First-principles data

* gaseous HfCl(OiPr)3: PBE0-D3(BJ) Hf-Cl distance (centre to ligand) 2.375 Å, Hf-O distance (centre to ligand) 1.898 Å, intrinsic atomic orbital charge on the central Hf 1.47 e, Bader charge on the central Hf 2.62 e
* gas-phase metathesis of HfCl4 with SiH3N(CH3)2 to form Hf(N(CH3)2)Cl3 and SiH3Cl: ωB97X-D3(BJ) Hf-Cl distance (reacting bond in the first reactant) 2.31 Å, Hf-Cl Mayer bond order (reacting bond in the first reactant) 1.17, Hirshfeld charge on the Hf in the first reactant 0.66 e, Si-N distance (reacting bond in the second reactant) 1.72 Å, Si-N Mayer bond order (reacting bond in the second reactant) 1.11, Hirshfeld charge on the Si in the second reactant 0.34 e
* ligand-exchange intermediate for HfCl4(g) + Al(C2H5)3(g) → Hf(C2H5)Cl3(g) + Al(C2H5)2Cl(g), singlet state, after bond formation but before bond cleavage: ωB97X-D3(BJ) Hf-Cl distance (bond that the reaction breaks) 2.61 Å, Hf-Cl Mayer bond order (bond that the reaction breaks) 0.50, Al-C distance (bond that the reaction breaks) 2.02 Å, Al-C Mayer bond order (bond that the reaction breaks) 0.72, Hf-C distance (bond that the reaction forms) 2.57 Å, Hf-C Mayer bond order (bond that the reaction forms) 0.41
* gaseous HfCl2(OiPr)2: PBE0-D3(BJ) Hf-Cl distance (centre to ligand) 2.352 Å, Hf-O distance (centre to ligand) 1.879 Å, intrinsic atomic orbital charge on the central Hf 1.40 e, Bader charge on the central Hf 2.56 e
* transition state of the gas-phase reaction HfCp2Cl2 + cyclo[OSiH2OSiH2] → Hf(OSiH2OSiH2Cl)Cp2Cl, singlet path; second reactant: a molecular model of a siloxane ring of two Si; surface modeled: silica: ωB97X-D3(BJ) Hf-Cl distance (breaking bond) 2.95 Å, Hf-Cl Mayer bond order (breaking bond) 0.39, Si-O distance (breaking bond) 1.96 Å, Si-O Mayer bond order (breaking bond) 0.54, Hf-O distance (forming bond) 2.09 Å, Hf-O Mayer bond order (forming bond) 0.55
* product complex of the gas-phase reaction HfCp2Cl2 + Si(NH2)3 → HfCp2Cl + SiCl(NH2)3, doublet; second reactant: a molecular model of a K centre, which is a threefold Si with an unpaired electron; surface modeled: silicon nitride: ωB97X-D3(BJ) Hf-Cl distance (bond that the reaction breaks) 4.09 Å, Hf-Cl Mayer bond order (bond that the reaction breaks) 0.00, Si-Cl distance (bond that the reaction forms) 2.06 Å, Si-Cl Mayer bond order (bond that the reaction forms) 1.13
* vapor-phase conversion of HfCl4 and SiCl3 into HfCl3 and SiCl4 by an abstraction mechanism: ωB97X-D3(BJ) Hf-Cl distance (reacting bond in the first reactant) 2.31 Å, Hf-Cl Mayer bond order (reacting bond in the first reactant) 1.17, Hirshfeld charge on the Hf in the first reactant 0.66 e
* gas-phase reaction HfCpCl3 + Si(OH)(OSiH3)3 → HfCp(OH)Cl2 + SiCl(OSiH3)3, second reactant: a molecular model of a lone silanol; surface modeled: silica: ωB97X-D3(BJ) Hf-Cl distance (reacting bond in the first reactant) 2.35 Å, Hf-Cl Mayer bond order (reacting bond in the first reactant) 1.10, Hirshfeld charge on the Hf in the first reactant 0.56 e, Si-O distance (reacting bond in the second reactant) 1.63 Å, Si-O Mayer bond order (reacting bond in the second reactant) 1.34, Hirshfeld charge on the Si at the reaction site in the second reactant 0.61 e
* TS of HfCl4(g) + B(OH)(OSiH3)2(g) → Hf(OB(OSiH3)2)Cl3(g) + HCl(g), singlet path; second reactant: a molecular model of boron's hydroxyl; surface modeled: silica: ωB97X-D3(BJ) (remark: another of the model's groups binds in the highest saddle, which may lie too low) Hf-Cl distance (breaking bond) 2.71 Å, Hf-Cl Mayer bond order (breaking bond) 0.46, H-O distance (breaking bond) 1.39 Å, H-O Mayer bond order (breaking bond) 0.22, Hf-O distance (forming bond) 2.17 Å, Hf-O Mayer bond order (forming bond) 0.59
* gas-phase reaction HfCp2Cl2 + Si(OH)(CH3)(OSiH3)2 → Hf(OSi(CH3)(OSiH3)2)Cp2Cl + HCl, second reactant: a molecular model of a silanol beside a methyl; surface modeled: a low-k organosilicate: ωB97X-D3(BJ) Hf-Cl distance (reacting bond in the first reactant) 2.41 Å, Hf-Cl Mayer bond order (reacting bond in the first reactant) 1.03, Hirshfeld charge on the Hf in the first reactant 0.51 e, H-O distance (reacting bond in the second reactant) 0.96 Å, H-O Mayer bond order (reacting bond in the second reactant) 0.93
* the reactant complex of the gas-phase abstraction HfCl4 + SiH3 → HfCl3 + SiH3Cl, doublet: ωB97X-D3(BJ) Hf-Cl distance (bond that the reaction breaks) 2.34 Å, Hf-Cl Mayer bond order (bond that the reaction breaks) 1.10, Si-Cl distance (bond that the reaction forms) 3.33 Å, Si-Cl Mayer bond order (bond that the reaction forms) 0.04
* gaseous HfCl2(NH2), name: amidodichlorohafnium: ωB97X-D3(BJ) Hf-Cl distance (center to ligand) 2.347 Å, Hf-N distance 2.009 Å, Cl-Hf-Cl angle 128 degrees, Cl-Hf-N angle 116 degrees